DFT results

- Cu3BiS3 (P212121), I substituting for S (site 2 of 3), 1 in 12: DFT-PBEsol (remark: doubtful: it includes the strain energy of another functional's geometry) substitution energy 0.83 eV
- C15 CaAl2 (Fd-3m), Ge substituting for Al, 1 in 16: DFT (LDA) (remark: doubtful: it includes the strain energy of another functional's geometry) substitution energy -0.33 eV
- Co$_3$IrGeSi$_3$ (R3), Au substitutional on Ir (AuIr), on 1 of 4 sublattice sites: DFT-PBEsol substitution energy 2.41 eV
- In$_2$ScYN$_4$ (R$\bar{3}$m), C substitutional on N (CN) (next to 3 In and 3 Sc), on 1 of 16 sublattice sites: DFT-PBE substitution energy 3.13 eV
- ScAlO$_3$ (scandium aluminate) (R3c), Mg substitutional on Al (MgAl), on 1 of 8 sublattice sites: DFT-PBE substitution energy 3.18 eV
- AlIn$_2$P$_2$As (P3m1), Te substitutional on As (TeAs), on 1 of 4 sublattice sites: MS2 (remark: doubtful: it includes the strain energy of another functional's geometry) substitution energy 1.04 eV
- zinc-blende Si$_{0.5}$Ge$_{0.5}$, B substitutional on Si (BSi), on 1 of 16 sublattice sites: MACE-MPA-0 (machine-learned potential) substitution energy 1.13 eV
- hexagonal chromium disilicide, Nb substitutional on Cr (NbCr), on 1 of 9 sublattice sites: DFT-PBEsol (remark: doubtful) substitution energy 0.21 eV
- Sr$_4$As$_2$O (I4/mmm), Ba substitutional on Sr (BaSr) (10-fold site), on 1 of 20 sublattice sites: PBEsol+D3(BJ) (remark: doubtful: it includes the strain energy of another functional's geometry) substitution energy -0.03 eV
- HgCd$_3$S$_2$Se$_2$ (Pmm2), P substitutional on Se (PSe) (next to 2 Cd and 2 Hg), on 1 of 8 sublattice sites: PET-MAD-S 1.6 (machine-learned potential) substitution energy 1.47 eV
- Ni$_6$Pt$_2$GeSi$_3$ (Pm), As substitutional on Si (AsSi) (site 1 of 3), on 1 of 6 sublattice sites: rev-vdW-DF2 (remark: doubtful: it includes the strain energy of another functional's geometry) substitution energy 1.37 eV
- Ta$_2$CN (Pmma), H substitutional on N (HN), on 1 of 8 sublattice sites: DFT (LDA) substitution energy 3.71 eV